r²SCAN+rVV10 on r²SCAN geometries predicts that brittle cleavage along a (0001) sheet of Be solutes occupying Ru lattice sites in ruthenium (P6$_{3}$/mmc) (3.95 Be atoms/nm² (1 per 4 primitive surface cells), charge-neutral supercell, cleaved between atomic layers 2.13 Å apart) (remark: not checked against measurements) has a change in unrelaxed cleavage energy per Be atom with respect to the pristine crystal of -0.96 eV, a critical stress σ$_{c}$ for rigid cleavage, estimated at the r²SCAN peak-stress opening of 38.4 GPa and a relative change in cohesive strength vs. the pure crystal (estimated at the r2SCAN peak-stress separation) of -8.7 %.